Crystal  Space group  Case  Functional  Remark  log10 of the equilibrium concentration of dissolved N in atoms per host atom at 100 °C
TiRu  Pm$\bar{3}$m, no. 221  $\mathrm{N_{i}}$ center, P_N$_{2}$ = 1 bar, solid solution only, compounds not considered  r2SCAN+rVV10 on rescaled r2SCAN geometries  not checked against measurements; beyond the dilute limit, so only a formal value  -0.3